As measured, BiNbO4 (phase not stated) has a band gap of 2.6 eV. bismuth orthoniobate (BiNbO4) (P2/c, #13) was studied in B3LYP, where its calculated Eg equals 3.7 eV.
Within HSE06+D3(BJ), C2H6Mg (P21/c, #14) is found to have a calculated Eg of 3.6 eV.
Within AM05, MnHfSb2 (P-3m1, #164) is found to have a calculated Eg of 0.0 eV.
Ag2V2TiSe6 (P-31m, #162) was studied in HSE06, where its calculated Eg equals 0.0 eV.
GaAlNBi (Pmn21) was studied in LDA, where its calculated Eg equals 0.0 eV.
In experiments on PbSnS2 (Pnma), the optical gap is 1.05 eV. Within HSE06@PBE, PbSnS2 (Amm2) is found to have a calculated Eg of 1.0 eV.
Within HSE03, Fe2MnPdNi4 (P4/mmm, #123) is found to have a calculated Eg of 0.0 eV.
Within TPSS, B19 VPt (at 5 GPa) is found to have a calculated Eg of 0.0 eV.